Relaxed structures from a DFT study of Cd on Si's site at the perfect screw dislocation in Si (Fd-3m)

They can include metastable forms and reference structures, such as a clean host or a free molecule. Learned potentials proposed many of the starting structures, and made any amorphous part.

The defect in the dipole's cell (CdSi575, charge +2), relaxed in r2SCAN:
576
Lattice="20.3435 -18.8596 1.9249 19.8426 18.8596 -1.9245 0 0 15.3992" pbc="T T T"
Si 28.894 9.815 -0.945
Si 13.285 8.962 -0.696
Si 26.658 9.079 -0.724
Si 13.278 6.606 -0.63
Si 15.505 9.766 -0.554
Si 24.412 13.01 -0.569
Si 17.765 5.876 -0.464
Si 24.44 5.931 -0.527
Si 19.983 6.682 -0.45
Si 19.975 9.039 -0.492
Si 22.196 9.845 -0.532
Si 15.506 12.124 -0.518
Si 22.188 12.204 -0.479
Si 17.722 12.932 -0.441
Si 17.792 3.521 -0.323
Si 17.695 15.287 -0.301
Si 19.907 16.107 -0.285
Si 15.732 0.363 -0.032
Si 39.045 0.381 0.028
Si 19.848 18.458 -0.032
Si 5.594 0.441 0.083
Si 28.793 0.517 0.312
Si 13.503 -2.811 0.359
Si 26.762 -2.693 0.409
Si 5.486 2.785 0.358
Si 34.522 3.467 0.406
Si 32.305 2.642 0.535
Si 11.317 -3.701 0.645
Si 7.717 3.508 0.606
Si 11.307 -6.02 0.723
Si 7.709 5.883 0.697
Si 29.12 -6.717 0.793
Si 30.02 6.667 0.862
Si 30.024 9.028 0.933
Si 9.924 6.65 1.042
Si 9.925 9.014 0.954
Si 9.055 -6.685 1.051
Si 31.359 -6.027 1.135
Si 31.285 -3.714 1.148
Si 27.769 6.004 1.182
Si 12.16 9.755 1.189
Si 25.547 9.852 1.248
Si 12.202 2.678 1.344
Si 27.757 3.681 1.259
Si 14.41 5.844 1.34
Si 25.544 12.216 1.307
Si 6.76 -2.664 1.382
Si 16.632 6.643 1.437
Si 23.326 6.709 1.409
Si 16.628 9 1.388
Si 23.32 9.067 1.377
Si 18.848 9.805 1.432
Si 14.387 12.906 1.396
Si 4.542 -3.486 1.506
Si 25.569 2.8 1.531
Si 14.423 3.484 1.488
Si 21.107 5.905 1.482
Si 18.839 12.162 1.479
Si 21.056 12.969 1.468
Si 33.478 -2.828 1.588
Si 10.281 -0.549 1.602
Si 18.918 2.737 1.634
Si 21.13 3.548 1.614
Si 21.025 15.323 1.612
Si 25.5 0.444 1.84
Si 33.416 -0.474 1.864
Si 16.782 -0.43 1.95
Si 23.338 -0.379 1.907
Si 35.661 0.342 1.944
Si 2.196 0.419 1.912
Si 12.401 0.353 1.88
Si 18.988 0.385 1.9
Si 6.673 -0.339 2.03
Si 19.153 -16.125 2.193
Si 21.365 -15.309 2.207
Si 21.284 -3.538 2.194
Si 16.832 -2.784 2.181
Si 23.499 -2.721 2.23
Si 21.346 -12.954 2.335
Si 19.09 -6.699 2.332
Si 21.31 -5.893 2.336
Si 14.619 -3.588 2.288
Si 27.906 -3.508 2.34
Si 35.646 2.694 2.284
Si 4.364 3.579 2.284
Si 16.882 -12.222 2.38
Si 23.565 -12.152 2.404
Si 16.877 -9.861 2.427
Si 23.561 -9.795 2.43
Si 19.099 -9.057 2.38
Si 14.632 -5.944 2.421
Si 14.659 -13.027 2.477
Si 25.777 -6.639 2.477
Si 10.151 -2.772 2.513
Si 12.416 -9.091 2.63
Si 25.782 -8.992 2.56
Si 12.417 -6.742 2.635
Si 28.013 -5.853 2.64
Si 31.161 3.474 2.582
Si 8.812 2.868 2.651
Si 31.159 5.845 2.715
Si 8.707 0.563 2.931
Si 28.815 0.557 2.874
Si 28.896 9.828 2.91
Si 7.935 -5.866 3.041
Si 11.059 5.85 3.033
Si 32.517 -6.752 3.103
Si 28.913 2.875 3.106
Si 7.944 -3.497 3.158
Cd 30.208 -2.687 3.237
Si 11.059 3.482 3.178
Si 13.282 6.632 3.226
Si 26.667 6.716 3.166
Si 13.281 8.995 3.159
Si 26.664 9.074 3.151
Si 24.443 5.934 3.332
Si 15.506 9.779 3.297
Si 22.193 9.839 3.316
Si 15.503 12.136 3.335
Si 24.408 13.001 3.27
Si 17.759 5.869 3.384
Si 19.978 6.677 3.396
Si 19.972 9.034 3.355
Si 22.187 12.197 3.367
Si 17.72 12.941 3.412
Si 34.703 -3.597 3.464
Si 3.391 -2.716 3.486
Si 15.564 2.699 3.468
Si 17.781 3.512 3.522
Si 24.461 3.58 3.457
Si 36.918 -2.783 3.559
Si 22.251 2.769 3.559
Si 17.69 15.298 3.551
Si 19.902 16.11 3.569
Si 26.768 -0.332 3.706
Si 3.24 -0.376 3.826
Si 36.868 -0.429 3.806
Si 15.604 0.355 3.825
Si 22.297 0.418 3.824
Si 39.078 0.387 3.846
Si 19.83 18.461 3.841
Si 13.378 -0.458 3.926
Si 20.107 -0.4 3.851
Si 5.405 0.439 3.9
Si 32.475 0.362 3.93
Si 22.497 -16.09 4.105
Si 18.024 -15.352 4.149
Si 17.956 -3.568 4.118
Si 20.169 -2.753 4.092
Si 24.686 -3.487 4.197
Si 13.488 -2.803 4.207
Si 5.474 2.798 4.209
Si 18.006 -12.991 4.284
Si 24.693 -12.925 4.331
Si 20.227 -12.182 4.269
Si 20.223 -9.822 4.305
Si 22.448 -9.016 4.342
Si 15.757 -6.725 4.332
Si 22.446 -6.656 4.282
Si 17.976 -5.923 4.252
Si 26.941 -2.661 4.276
Si 34.528 3.496 4.271
Si 13.544 -12.243 4.447
Si 15.76 -9.083 4.368
Si 24.674 -5.846 4.371
Si 30.341 -0.388 4.407
Si 32.309 2.699 4.432
Si 26.916 -12.138 4.498
Si 13.541 -9.887 4.51
Si 26.919 -9.779 4.503
Si 11.255 -3.526 4.459
Si 7.658 3.69 4.49
Si 29.153 -6.635 4.649
Si 11.266 -5.901 4.559
Si 7.672 6.01 4.559
Si 29.148 -9.009 4.739
Si 30.025 6.651 4.703
Si 9.931 9.042 4.797
Si 30.022 9.015 4.775
Si 9.05 -6.667 4.909
Si 9.922 6.679 4.881
Si 31.404 -5.941 4.98
Si 27.808 5.886 5.046
Si 12.157 9.796 5.047
Si 25.532 9.874 5.094
Si 31.58 -3.613 5.216
Si 6.77 -2.695 5.201
Si 12.212 2.648 5.22
Si 27.819 3.511 5.151
Si 14.41 5.831 5.185
Si 16.628 9 5.235
Si 23.314 9.069 5.228
Si 25.529 12.228 5.16
Si 4.548 -3.502 5.342
Si 14.431 3.467 5.341
Si 21.1 5.908 5.33
Si 16.632 6.639 5.286
Si 23.318 6.711 5.259
Si 18.85 9.805 5.281
Si 18.844 12.164 5.326
Si 14.387 12.921 5.253
Si 21.063 12.973 5.317
Si 25.588 2.786 5.382
Si 33.717 -2.776 5.454
Si 8.687 0.534 5.451
Si 18.91 2.738 5.478
Si 21.121 3.552 5.459
Si 21.037 15.33 5.457
Si 6.569 -0.371 5.734
Si 16.78 -0.434 5.75
Si 18.969 0.385 5.723
Si 25.698 0.442 5.661
Si 23.473 -0.372 5.751
Si 33.687 -0.414 5.751
Si 2.195 0.416 5.81
Si 35.849 0.385 5.797
Si 12.296 0.323 5.873
Si 19.167 -16.122 6.035
Si 21.312 -3.529 6.037
Si 16.826 -2.785 6.019
Si 21.379 -15.312 6.05
Si 14.614 -3.593 6.131
Si 23.538 -2.715 6.078
Si 35.691 2.723 6.129
Si 4.359 3.576 6.139
Si 21.358 -12.955 6.181
Si 16.889 -12.208 6.233
Si 19.105 -9.048 6.231
Si 19.099 -6.691 6.184
Si 21.321 -5.884 6.187
Si 14.668 -13.006 6.339
Si 23.577 -12.151 6.253
Si 16.882 -9.85 6.279
Si 23.572 -9.794 6.279
Si 25.797 -6.644 6.335
Si 14.632 -5.949 6.261
Si 25.798 -9.008 6.407
Si 12.408 -6.731 6.436
Si 28.053 -3.491 6.359
Si 8.819 2.757 6.357
Si 12.41 -9.09 6.452
Si 28.023 -5.855 6.52
Si 10.159 -2.883 6.505
Si 31.131 3.488 6.467
Si 31.141 5.857 6.575
Si 10.262 -0.576 6.779
Si 30.382 -0.532 6.829
Si 28.893 9.815 6.753
Si 7.917 -5.862 6.899
Si 11.041 5.85 6.87
Si 32.501 -6.695 6.978
Si 7.911 -3.496 7.037
Si 30.286 -2.853 6.971
Si 11.027 3.48 6.996
Si 26.656 6.728 6.968
Si 13.282 8.974 6.991
Si 26.657 9.077 6.973
Si 28.921 2.766 7.104
Si 13.276 6.614 7.06
Si 15.503 9.771 7.144
Si 24.41 13.01 7.131
Si 17.765 5.877 7.235
Si 24.442 5.927 7.171
Si 19.983 6.683 7.249
Si 19.974 9.041 7.208
Si 22.195 9.846 7.168
Si 15.504 12.131 7.184
Si 22.187 12.205 7.221
Si 3.411 -2.719 7.329
Si 15.582 2.704 7.324
Si 24.456 3.572 7.299
Si 17.723 12.935 7.26
Si 34.772 -3.588 7.373
Si 36.961 -2.773 7.445
Si 22.243 2.767 7.397
Si 17.791 3.521 7.375
Si 17.723 15.289 7.418
Si 19.925 16.108 7.425
Si 22.29 0.412 7.625
Si 32.433 0.351 7.641
Si 13.567 -0.452 7.742
Si 3.369 -0.375 7.684
Si 20.084 -0.402 7.674
Si 26.674 -0.365 7.708
Si 36.887 -0.423 7.711
Si 15.732 0.361 7.664
Si 39.072 0.394 7.724
Si 19.856 18.459 7.671
Si 5.594 0.441 7.781
Si 20.167 -2.753 7.928
Si 22.49 -16.089 7.965
Si 18.055 -15.327 7.995
Si 17.952 -3.562 7.959
Si 18.023 -12.974 8.132
Si 20.24 -12.173 8.114
Si 22.444 -6.66 8.133
Si 17.97 -5.919 8.099
Si 24.66 -3.501 8.064
Si 13.5 -2.812 8.055
Si 28.769 0.566 8.073
Si 5.485 2.785 8.056
Si 34.539 3.486 8.11
Si 24.691 -12.928 8.19
Si 20.229 -9.818 8.153
Si 15.756 -9.079 8.219
Si 22.45 -9.016 8.189
Si 15.749 -6.721 8.182
Si 24.666 -5.858 8.22
Si 26.884 -2.693 8.191
Si 13.531 -12.226 8.302
Si 11.315 -3.701 8.343
Si 32.322 2.673 8.251
Si 7.716 3.508 8.303
Si 26.906 -12.128 8.396
Si 13.528 -9.861 8.358
Si 26.911 -9.777 8.381
Si 11.306 -6.021 8.421
Si 7.709 5.882 8.393
Si 29.15 -6.667 8.513
Si 29.145 -9.031 8.599
Si 30.018 6.674 8.562
Si 9.925 9.011 8.65
Si 30.024 9.033 8.631
Si 9.054 -6.685 8.749
Si 9.923 6.648 8.737
Si 31.363 -5.9 8.874
Si 27.765 6.013 8.884
Si 12.161 9.75 8.88
Si 25.548 9.851 8.946
Si 31.365 -3.528 9.002
Si 12.201 2.677 9.04
Si 27.754 3.696 8.967
Si 14.409 5.841 9.029
Si 25.544 12.215 9.006
Si 6.757 -2.665 9.082
Si 16.63 6.643 9.134
Si 23.326 6.709 9.106
Si 16.625 9.002 9.087
Si 23.319 9.066 9.075
Si 18.845 9.805 9.132
Si 14.377 12.908 9.098
Si 4.537 -3.487 9.207
Si 25.57 2.797 9.231
Si 14.422 3.481 9.182
Si 21.107 5.904 9.179
Si 18.835 12.162 9.181
Si 21.053 12.968 9.171
Si 33.592 -2.796 9.263
Si 10.28 -0.55 9.301
Si 18.917 2.736 9.331
Si 21.129 3.546 9.31
Si 21.026 15.322 9.325
Si 25.497 0.437 9.538
Si 33.501 -0.452 9.569
Si 16.78 -0.43 9.646
Si 23.334 -0.379 9.608
Si 2.2 0.418 9.614
Si 12.4 0.353 9.577
Si 18.987 0.385 9.594
Si 35.717 0.366 9.642
Si 6.67 -0.341 9.729
Si 19.167 -16.114 9.893
Si 21.376 -15.301 9.906
Si 21.281 -3.539 9.886
Si 16.831 -2.784 9.872
Si 23.491 -2.722 9.922
Si 21.353 -12.947 10.034
Si 19.091 -6.697 10.03
Si 21.309 -5.893 10.033
Si 14.618 -3.587 9.983
Si 35.665 2.711 9.986
Si 4.363 3.573 9.984
Si 16.89 -12.213 10.08
Si 23.57 -12.146 10.103
Si 16.88 -9.855 10.127
Si 23.568 -9.789 10.13
Si 19.101 -9.054 10.078
Si 14.632 -5.943 10.119
Si 14.668 -13.013 10.18
Si 25.791 -6.628 10.19
Si 28.044 -3.493 10.24
Si 10.151 -2.773 10.211
Si 12.416 -9.089 10.33
Si 25.787 -8.983 10.262
Si 12.417 -6.74 10.333
Si 8.809 2.864 10.35
Si 31.158 3.491 10.285
Si 28.027 -5.861 10.374
Si 31.156 5.855 10.414
Si 8.705 0.559 10.63
Si 28.787 0.581 10.561
Si 28.895 9.831 10.61
Si 7.935 -5.867 10.741
Si 11.057 5.842 10.729
Si 32.511 -6.76 10.79
Si 28.907 2.886 10.814
Si 13.284 8.972 10.844
Si 7.943 -3.498 10.857
Si 30.241 -2.765 10.921
Si 11.057 3.476 10.876
Si 13.284 6.615 10.918
Si 26.664 6.721 10.869
Si 26.664 9.077 10.853
Si 24.441 5.936 11.03
Si 15.501 9.774 10.998
Si 22.193 9.837 11.015
Si 15.493 12.134 11.035
Si 24.408 12.999 10.97
Si 17.757 5.868 11.081
Si 19.977 6.675 11.094
Si 19.971 9.033 11.054
Si 22.187 12.195 11.068
Si 17.71 12.938 11.115
Si 34.715 -3.595 11.176
Si 3.391 -2.718 11.194
Si 15.563 2.699 11.165
Si 17.78 3.51 11.219
Si 24.456 3.581 11.153
Si 36.925 -2.785 11.271
Si 22.246 2.771 11.257
Si 17.671 15.294 11.269
Si 19.887 16.107 11.282
Si 26.752 -0.333 11.418
Si 3.237 -0.379 11.531
Si 20.099 -0.4 11.548
Si 36.883 -0.431 11.514
Si 15.603 0.355 11.523
Si 22.288 0.421 11.521
Si 13.377 -0.458 11.624
Si 5.403 0.434 11.603
Si 32.496 0.358 11.597
Si 39.086 0.386 11.551
Si 19.824 18.457 11.55
Si 22.497 -16.092 11.806
Si 17.944 -3.568 11.811
Si 20.151 -2.753 11.778
Si 18.038 -15.34 11.85
Si 17.972 -5.924 11.949
Si 24.624 -3.492 11.905
Si 13.489 -2.803 11.905
Si 30.375 -0.551 11.856
Si 5.47 2.791 11.91
Si 18.012 -12.984 11.985
Si 24.688 -12.934 12.03
Si 20.231 -12.179 11.968
Si 20.222 -9.822 12.005
Si 22.443 -9.019 12.04
Si 15.755 -6.724 12.031
Si 22.435 -6.661 11.982
Si 26.839 -2.668 12.007
Si 34.522 3.489 11.969
Si 13.543 -12.237 12.148
Si 15.76 -9.082 12.068
Si 24.655 -5.853 12.069
Si 32.301 2.684 12.118
Si 26.909 -12.154 12.197
Si 13.541 -9.884 12.21
Si 26.908 -9.801 12.202
Si 11.257 -3.525 12.158
Si 7.655 3.679 12.19
Si 11.267 -5.9 12.258
Si 7.665 5.996 12.259
Si 29.137 -9.054 12.446
Si 29.141 -6.697 12.359
Si 30.022 6.656 12.404
Si 9.925 9.007 12.499
Si 30.022 9.018 12.476
Si 9.051 -6.666 12.608
Si 9.918 6.652 12.583
Si 31.391 -6.036 12.695
Si 12.161 9.731 12.744
Si 31.406 -3.718 12.763
Si 27.805 5.893 12.75
Si 25.533 9.874 12.796
Si 6.772 -2.697 12.903
Si 12.211 2.647 12.92
Si 27.813 3.519 12.854
Si 14.409 5.828 12.887
Si 16.628 8.996 12.935
Si 23.314 9.068 12.927
Si 25.53 12.228 12.86
Si 4.551 -3.503 13.045
Si 14.431 3.465 13.042
Si 21.098 5.908 13.03
Si 16.632 6.636 12.986
Si 23.316 6.711 12.959
Si 18.849 9.802 12.98
Si 18.843 12.161 13.025
Si 14.368 12.901 12.961
Si 21.062 12.971 13.016
Si 33.581 -2.817 13.099
Si 25.58 2.796 13.081
Si 8.687 0.531 13.151
Si 18.908 2.738 13.178
Si 21.119 3.553 13.159
Si 21.036 15.328 13.16
Si 33.658 -0.459 13.427
Si 6.569 -0.373 13.435
Si 23.454 -0.368 13.45
Si 18.967 0.385 13.423
Si 25.678 0.454 13.358
Si 16.777 -0.432 13.451
Si 2.189 0.412 13.516
Si 35.823 0.358 13.491
Si 12.297 0.322 13.573
Si 19.168 -16.123 13.738
Si 21.262 -3.533 13.732
Si 16.825 -2.784 13.719
Si 21.379 -15.315 13.752
Si 14.614 -3.592 13.831
Si 23.466 -2.715 13.76
Si 35.675 2.7 13.826
Si 4.354 3.567 13.84
Si 21.354 -12.959 13.882
Si 16.886 -12.212 13.933
Si 19.1 -9.052 13.93
Si 19.089 -6.695 13.883
Si 21.306 -5.889 13.883
Si 14.664 -13.013 14.038
Si 23.572 -12.16 13.953
Si 16.879 -9.854 13.979
Si 23.561 -9.804 13.978
Si 25.774 -6.666 14.028
Si 14.632 -5.948 13.961
Si 27.978 -3.518 14.029
Si 25.787 -9.026 14.105
Si 12.409 -6.73 14.136
Si 8.819 2.754 14.059
Si 12.41 -9.088 14.153
Si 27.997 -5.884 14.207
Si 10.163 -2.884 14.205
Si 31.125 3.48 14.156
Si 31.138 5.85 14.27
Si 30.357 -0.601 14.38
Si 10.263 -0.578 14.48
Si 7.918 -5.862 14.6
Si 30.219 -2.917 14.583
Si 11.041 5.843 14.576
Si 32.512 -6.789 14.653
Si 7.915 -3.497 14.738
Si 11.028 3.475 14.7
Si 26.656 6.73 14.672
Si 28.921 2.746 14.797
Si 34.65 -3.605 15.043
Si 3.411 -2.719 15.029
Si 15.581 2.706 15.027
Si 24.452 3.577 15.001
Si 36.878 -2.788 15.144
Si 22.24 2.77 15.099
Si 32.382 0.311 15.294
Si 22.285 0.416 15.329
Si 13.568 -0.452 15.444
Si 3.37 -0.376 15.386
Si 20.08 -0.401 15.376
Si 26.658 -0.352 15.398
Si 36.849 -0.438 15.415
Si 20.155 -2.752 15.636
Si 22.486 -16.095 15.668
Si 18.041 -15.341 15.694
Si 17.943 -3.563 15.665
Si 24.57 -3.522 15.725
Si 18.014 -12.986 15.832
Si 20.232 -12.183 15.814
Si 22.425 -6.673 15.829
Si 17.967 -5.92 15.801
Si 24.684 -12.938 15.89
Si 20.22 -9.827 15.853
Si 15.754 -9.081 15.919
Si 22.441 -9.027 15.888
Si 15.747 -6.723 15.884
Si 24.645 -5.873 15.909
Si 13.528 -12.231 16
Si 26.899 -12.145 16.096
Si 13.526 -9.865 16.057
Si 26.896 -9.799 16.078
Si 29.131 -9.069 16.296
